Simulation summary

MoRuGe4 (P21/m), (010) surface, 7.0 Å film
functional: vdW-DF-C09
remark: doubtful: it includes the strain energy of another functional's geometry
surface energy γ: 1.63 J/m2